Computed values

Nb (Pm-3n), no spin; DFT (r2SCAN); energy of formation: 0.10 eV per atom
ordered Mg0.4Cd0.6Te0.2S0.8(101) (No. 119); DFT (r2SCAN) (remark: may be polar); surface energy: 0.53 J/m²